First-principles data

Crystal, Space group, System, Method, Remark, Result
freestanding 6-cation-layer (001) slab cleaved from bulk C2/m β-Ga2O3, -, "indexed on a 12.2 × 3.0 × 5.8 Å cell, 2×1 cell, with 2 HCl taken up on each face per 37 Å² cell", PBEsol on r2SCAN+rVV10 geometries, not checked against measurements; sensitive to the arrangement of H, magnitude of the vacuum-level step across the film 0.00 eV
amorphous SiO2 with 4.1 OH per nm², -, "reaction Mo(CO)6 → Mo(CO)5* + CO at a full inhibitor layer of 1,3-dimethylimidazol-2-ylidene (bound by IMe + H* → C5H9N2*; 0.7 per nm²), 1.45 nm² cell", rev-vdW-DF2//r2SCAN+rVV10, not checked against measurements; an unconfirmed saddle; one patch of a glass that a learned potential made; the slab has a lower form, "transition-state level, with the zero of energy at the separated reactants 0.58 eV; ETS − EIS, with the adsorbed state as initial state (IS) 1.10 eV; increase in TS energy caused by the inhibitor, relative to the uninhibited surface, each at its best site 0.06 eV"
the gas-phase reaction SiMe3(NEt2) → SiMe3(NHEt) + C2H4, -, -, transition-state theory on r2SCAN-D4//PBE0-D3(BJ), not checked against measurements, log10 k_uni (s⁻¹) in the high-pressure limit at 200 °C -16.7; log10 k_uni (s⁻¹) in the high-pressure limit at 300 °C -11.5; log10 k_uni (s⁻¹) in the high-pressure limit at 400 °C -7.8
gas-phase dissociative ionization e⁻ + V(OMe)4 → V(OMe)3⁺ + OCH3 + 2 e⁻, -, -, B2GP-PLYP-D3(BJ)//ωB97X-D3(BJ), not checked against measurements, thermodynamic threshold (T = 0 K) 9.94 eV
MoSi2, I4/mmm, "free-standing 1.13 nm thick (110) film, 5 atomic layers, with 5.6 H atoms/nm² adsorbed in an ordered layer on the top face, 300 K, current along [1-1-1]", PBEsol on rescaled r2SCAN geometries, not checked against measurements, ballistic-limit G/W 4.75 G₀/nm; ballistic Landauer conductance per cross-sectional area G/A 0.326 ×10¹⁵ S/m²; (G_bal/A)/(G_bal/A)_bulk 2.09; conductivity relative to bulk at the same constant relaxation time 1.38; ballistic conductance normalised by that of the bare film for the same transport direction 0.952
gaseous RhCp2, -, name: bis(cyclopentadienyl)rhodium, binary-encounter-Bethe (BEB) theory on Hartree-Fock orbitals with an ωB97M-V threshold, not checked against measurements; Hartree-Fock's electronic state may differ from DFT's, total electron-impact ionization cross section at the peak 27.5 Å²; position of the maximum in the electron ionisation cross-section 74 eV
ClO⁺ + F dissociation pathway of isolated ClOF⁺, -, -, ωB97M-V//ωB97X-D3(BJ), not checked against measurements, 0 K dissociation energy 1.70 eV
gas-phase dissociation GeCp(OH) → Ge(OH) + Cp, -, -, ωB97M-V//ωB97X-D3(BJ), not checked against measurements, 0 K bond dissociation energy 2.77 eV
step in which adsorbed CH3N(C)CH2CHCH2 and adsorbed O react to give adsorbed CH3N(C)CH2CCH2 and adsorbed OH on Ni(111), -, -, harmonic transition-state theory on optB88-vdW//rev-vdW-DF2, the same calculation in rev-vdW-DF2 missed its lab check on barriers, "log10 k_fwd (s⁻¹ per site, unit coverages) at 200 °C -0.3; log10 k_fwd (s⁻¹ per site, unit coverages) at 300 °C 2.1; log10 k_fwd (s⁻¹ per site, unit coverages) at 400 °C 3.8; log10 kb (s⁻¹ per site, unit coverages) at 300 °C 4.5"
bare W(110) versus amorphous Si3N4 with 4.3 NH2 and 4.3 NH per nm², -, "initial uptake of MoCl5 with no inhibitor, precursor at 10 Pa", transition-state theory on rev-vdW-DF2//r2SCAN+rVV10 (no better than guessing on published processes), "this method missed its lab check on sticking probabilities; first steps on ideal surfaces, not a film's selectivity; one patch of a glass that a learned potential made; the slab has a lower form; this approach missed its lab check on selectivity; uptake on Si3N4 may be too high; uptake on W(110) may be too high", log10 of the W(110)/Si3N4 uptake rate ratio at 250 °C 0.0; log10 of the W(110)/Si3N4 uptake rate ratio at 400 °C 0.5
Ru(0001) under a methylated silica monolayer that faces it with 4 methyl groups per Si8O12 cell, -, a model of a low-k dielectric, r2SCAN+rVV10, an idealized interface, shortest Ru–C separation 3.26 Å; shortest Ru–H separation 2.53 Å; shortest Ru–O separation 5.00 Å; shortest Ru–Si separation 4.94 Å; work function including the monolayer's own dipole 4.14 eV; Bader charge of the monolayer per cell -0.09 e
gas-phase reaction Hf(NEt2)4 → Hf(NHEt)(NEt2)3 + C2H4, -, -, ωB97M-V//PBE0-D3(BJ), not checked against measurements, ΔH_298K for the reaction 72.3 kJ mol⁻¹; reaction free energy at 298 K and 1 bar 23 kJ mol⁻¹; reaction free energy at 500 K and 1 bar -12 kJ mol⁻¹; reaction free energy at 700 K and 1 bar -46 kJ mol⁻¹
amorphous 5:1:3 indium-gallium-zinc oxide, -, "Ga atom (bonded to 5 O; 3.75 Å from the defect) at interstitial H (charge -1; as a hydroxyl; nearest metals Zn at 2.4 Å, In at 2.6 Å, In at 2.7 Å, In at 2.7 Å and In at 2.8 Å)", LAK on r2SCAN geometries, "such values missed their lab check; a learned potential made the glass; it may ionize in a larger cell; metals trap two of the electrons, and in HSE06 such forms are almost never as stable as charge +1", ⁷¹Ga C_Q -25.7 MHz
cubic boron monoarsenide, "F-43m, cubic", "Cu_i, charge +1, no free-carrier scattering, 1e20 defects/cm³, 300 K, relaxation-time approximation", r2SCAN + T-matrix and Boltzmann transport, this method missed its lab check on dopants that give free carriers, phonon frequency f_50 at 50% of the accumulated κph 4.3 THz; phonon mean free path ℓ at which the normalised accumulated κ is 50% 230 nm
Ir in place of one Si atom 0.3 Å below the Ni/Si-terminated NiSi(111) surface, -, "axes b < a < c, Ir relaxes off the site", rev-vdW-DF2, -, perpendicular height of iridium measured from the outermost atoms of the clean surface -0.72 Å; off-center displacement of Ir 1.60 Å; r(Ir–nearest Si) 2.24 Å; r(Ir–nearest Ni) 2.40 Å; net Bader charge of Ir -1.37 e; Δr_max (host atoms) 0.76 Å
a-InGaZnO4 cooled at a rate of 270 × 10¹² K/s, -, "Zn atom (bonded to 4 O; 3.78 Å from the defect) at an O vacancy holding one H (charge -1; as H on metal; the missing O was bonded to 2 In and 1 Ga; nearest metals Ga at 1.6 Å, In at 2.1 Å, In at 2.7 Å, Ga at 3.5 Å and Ga at 3.6 Å)", LAK on r2SCAN geometries, "such values missed their lab check; a learned potential made the glass; it may ionize in a larger cell; metals trap two of the electrons, and in HSE06 such forms are almost never as stable as charge +1", QCC C_Q for Zn-67 -21.4 MHz
β-Si3N4(0001) with surface group densities of 6.0 nm⁻² (OH) and 6.0 nm⁻² (NH), -, "butanal adsorbed, 1.50 nm² cell, gas at 10 Pa", transition-state theory on HSE06-D3(BJ)//r2SCAN+rVV10, not checked against measurements; the slab has a lower form, "log10 of the equilibrium site occupancy (fraction of sites) by the intact molecule at 250 °C, neglecting reactions -6.2"
clean TiN(100), -, "reaction HfCl4 → HfCl3* + Cl* at a full inhibitor layer of aniline (bound by aniline → C6H6N* + ½ H2; 4.5 per nm²), 1.78 nm² cell", optB88-vdW//r2SCAN+rVV10, "not checked against measurements; from a constrained structure, not a true saddle; the inhibitors move aside, over an unknown barrier", "transition-state level, with the zero of energy at the separated reactants 1.08 eV; ETS − EIS, with the adsorbed state as initial state (IS) 1.51 eV; increase in TS energy caused by the inhibitor, relative to the uninhibited surface, each at its best site 2.92 eV"
O-precovered Mo(110) (11.4 O per nm²) with adsorbed Mo(C6H6)2, -, 1.75 nm² cell, RPBE//rev-vdW-DF2, "the same calculation in rev-vdW-DF2 missed its lab check on clean surfaces; includes a transfer of charge that depends on the cell, and is probably overstated; the layer has a lower arrangement that the search missed; it binds differently on the clean surface", weakening of adsorption relative to the clean surface (positive if weaker) -0.75 eV
gas-phase dissociative ionization e⁻ + BCl(NEt2) → BCl⁺ + NEt2 + 2 e⁻, -, -, r2SCAN-D4//ωB97X-D3(BJ), not checked against measurements, thermodynamic threshold (T = 0 K) 13.36 eV
pair of neutral K and Br atoms in vacuum, -, "lowest electronic state found, relative to the separate atoms", scalar-relativistic PBE0, not checked against measurements, interaction energy at a separation of 0.5 Å 1246.0 eV; interaction energy at a separation of 0.6 Å 703.2 eV; interaction energy at a separation of 0.7 Å 435.7 eV; interaction energy at a separation of 0.8 Å 285.5 eV; interaction energy at a separation of 0.9 Å 191.0 eV; interaction energy at a separation of 1 Å 128.0 eV
In2O3 in the amorphous state, -, "In atom (bonded to 5 O; 3.84 Å from the defect) at an O vacancy holding one H (charge +1; as H on metal; the missing O was bonded to 4 In; nearest metals In at 2.0 Å, In at 2.1 Å, In at 2.4 Å, In at 2.4 Å and In at 3.7 Å)", HSE06 on r2SCAN geometries, "such values missed their lab check, which had only other elements; a learned potential made the glass", ¹¹⁵In C_Q 193 MHz
F occupying the oxygen site in amorphous 1:4:1 In-Ga-Zn oxide, -, "at an O site originally bonded to Ga at 1.91 Å, Zn at 1.92 Å, In at 2.44 Å", HISS, a learned potential made the glass; not checked against measurements; one site in one model, "energy of reaction of ½F2 with the oxygen vacancy of charge 0 to give a filled site of charge +1 (Fermi level at the bottom of the conduction band, negative if energetically favourable) -4.87 eV; energy of reaction of ½F2 with the oxygen vacancy of charge +2 to give a filled site of charge +1 (Fermi level at the bottom of the conduction band, negative if energetically favourable) -5.12 eV"
"hydroxylated monoclinic ZrO2(-111), with 4.5 bridging OH per nm²", -, "band of the O-H stretch of weakly hydrogen-bonded OH bonded to two Zr (one mode per cell) at the reacting site after the step O-H* + MoO2Cl2 → O-MoO2Cl* + HCl, 1.3 nm² cell", DFT-PBEsol, the product may have lower forms, average length of the stretching bonds 0.982 Å
bare Cu(111) surface, -, "S atom (bonded to 2 C, and to Cu of the surface) of intact adsorbed thiophene, coverage 1.14 per nm²", r2SCAN ΔSCF on r2SCAN+rVV10 geometries, not checked against measurements, "core-level S 2p3/2 binding-energy shift (relative to S bonded to 2 C in gaseous thiophene, after adding the adsorbate-free surface's work function) -0.74 eV; initial-state part of the S 2p3/2 shift (relative to S bonded to 2 C in gaseous thiophene, after adding the adsorbate-free surface's work function) 1.99 eV; final-state (screening) part of the S 2p3/2 shift (relative to S bonded to 2 C in gaseous thiophene, after adding the adsorbate-free surface's work function) -2.73 eV"
the reaction Co(CO)3(NO)* → Co(CO)3* + NO* on Si-terminated CoSi2(111) precovered with 2.7 O per nm², -, 1.12 nm² cell, harmonic transition-state theory on r2SCAN+rVV10//rev-vdW-DF2, the same calculation in rev-vdW-DF2 missed its lab check on clean surfaces' barriers; the surface itself rearranges; DFT didn't follow the whole path, "log₁₀ of the forward rate constant kf (s⁻¹) at 200 °C 5.4; log₁₀ of the forward rate constant kf (s⁻¹) at 300 °C 6.6; log₁₀ of the forward rate constant kf (s⁻¹) at 400 °C 7.4; log10 kb (s⁻¹ per site, unit coverages) at 300 °C -11.1; log10 of the reactive sticking probability at 300 °C, assuming no blocking by the layer -5.3"
interstitial O in non-crystalline In-Zn oxide of metal ratio In:Zn = 2:1, -, "at a site where it rests at charge 0 as a peroxide ion, with O bonded to In at 2.11 Å, In at 2.23 Å, and O bonded to Zn at 1.97 Å, In at 2.20 Å", DFT-r2SCAN, "a learned potential made the glass; not checked against measurements, and a related check on crystals missed; a single hole may be bound too weakly; one site in one model", correlation energy U -0.40 eV
bare Ir(111) surface, -, "O atom (bonded to Mo) of intact adsorbed MoO2Cl2, coverage 0.98 per nm²", r2SCAN ΔSCF on r2SCAN+rVV10 geometries, "not checked against measurements; partly dissociated, with a bond stretched by over 18%; at best metastable, as a reacted form is lower", "O 1s CLS vs. Mo-bonded O in gas-phase MoO2Cl2 (WF of the adsorbate-free surface added) -3.35 eV; initial-state O 1s chemical shift referenced to Mo-bonded O in the free MoO2Cl2 molecule, after adding the surface's pre-adsorption work function -0.48 eV; final-state relaxation contribution to the O 1s chemical shift from oxygen bonded to molybdenum in the free MoO2Cl2 molecule, vacuum-referenced by adding the adsorbate-free surface's work function -2.87 eV"
Al_4 on clean monoclinic HfO2(-111), -, "lowest form found, unreacted with the surface", DFT-PBEsol, the same calculation in r2SCAN+rVV10 missed its lab check; rests on an intact structure that is metastable against reacting with the surface, "energy released per atom when isolated adatoms aggregate into the cluster (positive if exothermic) 0.50 eV; reaction energy for cluster(N) → cluster(N−1) + isolated adatom, all adsorbed 0.95 eV"
the gas-phase ion-pair formation e⁻ + CF2I2 → CF2I⁺ + I⁻ + e⁻, -, -, B2GP-PLYP-D3(BJ)//ωB97X-D3(BJ), not checked against measurements, thermodynamic threshold (T = 0 K) 7.13 eV
Si(001)-(2×1)-Cl surface, -, "reaction Si2H6(g) + Cl* → SiH3* + SiH3Cl(g) (exchange with a surface group; the two bonds swap partners) at a surface Ge atom next to Ge, 2.36 nm² cell", transition-state theory on HSE06-D3(BJ)//r2SCAN+rVV10, not checked against measurements, "decadic logarithm of the rate per available site in 1/s, from the gas phase over the barrier, at 1 Torr and 400 °C -12.3; decadic logarithm of the rate per available site in 1/s, from the gas phase over the barrier, at 1 Torr and 600 °C -9.0; decadic logarithm of the rate per available site in 1/s, from the gas phase over the barrier, at 1 Torr and 800 °C -7.0; decadic logarithm of the rate per available site in 1/s, from the gas phase over the barrier, at 1 Torr and 1000 °C -5.5; log10 of the rate coefficient in s⁻¹ for crossing the barrier out of the adsorbed state at 400 °C -4.5; log10 of the rate coefficient in s⁻¹ for crossing the barrier out of the adsorbed state at 600 °C -1.0"
TaNi2Te2, Pnma, "r2SCAN structure, axes b < a < c", r2SCAN with spin–orbit coupling, "without dispersion, so weakly bound layers or chains may lie too far apart", "ρ₀λ product along a (constant mean free path approximation) 17.5 ×10⁻¹⁶ Ω m²; ρ₀λ product along b (constant mean free path approximation) 15.4 ×10⁻¹⁶ Ω m²; resistivity–mean free path product for transport along c, constant-λ approximation 723 ×10⁻¹⁶ Ω m²; ratio λ/⟨σ⟩ of mean free path to direction-averaged conductivity (constant λ) 24.3 ×10⁻¹⁶ Ω m²"